formula	symmetry	system	theory	remark	result
MgPt2Al	I4/mmm	-	LDA (VWN)	-	density of states within about 0.2 eV of the Fermi level 0.270 states/eV per atom; mean Fermi velocity 9.004 10⁵ m/s
Al3P2As	I-4m2	+1% biaxial strain in the (001) plane	HSE06	-	computed band gap 2.12 eV
Ba3SrZn2Bi2Sb2	Pm	-	r2SCAN	-	lowest optical phonon at the zone centre (negative if imaginary) 33.53 cm⁻¹
LiAgGa2Te4	I-4	-	MACE-MPA-0 (machine-learned potential)	-	elastic constant C44 18.74 GPa; Poisson's ratio (Hill average) 0.308; longitudinal speed of sound in a polycrystal 3.046 km/s; transverse speed of sound in a polycrystal 1.604 km/s; elastic Debye temperature 169.7 K
BaSrFe4P2As2	Amm2	-	PBEsol	-	formation energy -0.76 eV/atom
Al3GaC2O2	Fmm2	-1.6% uniaxial strain along [010]	r2SCAN	without LO-TO splitting	highest zone-center phonon frequency 825 cm-1
Y2InGe	Amm2	-	HSE06	doubtful: it includes the strain energy of another functional's geometry	formation energy -0.80 eV/atom
ZrCuSi2	P4/nmm	-	HSE06	-	density of states within about 0.2 eV of the Fermi level 0.321 states/eV per atom
Mg2LaZn2	I4/mmm	-2% biaxial strain in the (110) plane	PBEsol	-	density of states within about 0.2 eV of the Fermi level 0.882 states/eV per atom; energy relative to the unstrained cell 5.859 meV/atom; mean in-plane stress, positive in tension -2.065 GPa
BeMn4Se2Te3	Cm	on the lattice of BeCd4Se2Te3	r2SCAN+rVV10	-	net magnetic moment 2.00 μB/atom
NaScS2	P-3m1	-	PET-OMat-S+D3(BJ) (machine-learned potential)	-	formation energy -1.87 eV/atom
Hf2VS2Se4	P3m1	-	MS1	-	net magnetic moment 0.12 μB/atom
Mn3Rh	Pm-3m	-	TASK	-	density of states within about 0.2 eV of the Fermi level 1.305 states/eV per atom; mean Fermi velocity 3.527 10⁵ m/s
ScMnCo4	F-43m	-	GAM	-	density of states within about 0.4 eV of the Fermi level 1.042 states/eV per atom; spin polarisation near the Fermi level -67.00 %; largest spin moment on one atom 3.810 μB
zinc gallium sulfide	C2/m	-	BEEF-vdW	-	formation energy -0.72 eV/atom
Zn2NiSi	P6_3/mmc	-	HSE06	doubtful: it includes the strain energy of another functional's geometry	formation energy -0.21 eV/atom
Gd2BiO2	I4/mmm	+1% uniaxial strain along [001]	LDA	-	net magnetic moment 2.79 μB/atom
Cs3Au2Br	Immm	-	vdW-DF3-opt2	-	mean electron effective mass 0.49 m_e
Sc2Ru3Pt	R-3m	-	PBEsol	-	bulk modulus 207 GPa
PbSn2ZnS4	Cm	+3% biaxial strain in the (100) plane	r2SCAN	-	volume 26.4 Å³/atom
ZrHfPt	P4/nmm	on the lattice of ZrTiPt	PBEsol	without LO-TO splitting	highest zone-center phonon frequency 255 cm-1
SnGeS4	I-4	+4.5% biaxial strain in the (100) plane, other dimensions held	LDA	-	lowest optical phonon at the zone centre (negative if imaginary) 66.12 cm⁻¹
Pb2Zn5S5Te2	R3m	-	PBEsol	-	volume 25.3 Å³/atom
CdHg2ZnTeS3	Amm2	+2.25% shear strain between [010] and [001]	B1WC	-	computed band gap 0.86 eV